Simulation summary

formula  symmetry  case  method  result
BeZnO2  Pmn21  -3% biaxial strain in the (001) plane  GGA-PBE  lattice constant a 2.849 Å; cell parameter along the b axis 5.240 Å; lattice parameter c 4.843 Å; crystal density 4.887 g/cm^3; average nearest-neighbor distance 1.711 Å; smallest first-neighbour distance of beryllium 1.589 Å
Sn$_3$PbGe$_4$Si$_4$  Cm, No. 8  uniaxial strain ε = -0.5% along [010]  r²SCAN  lattice constant a 13.83 Å; cell parameter along the b axis 4.159 Å; lattice parameter c 11.92 Å; crystal density 5.182 g/cm^3; average nearest-neighbor distance 2.472 Å; smallest first-neighbour distance of germanium 2.384 Å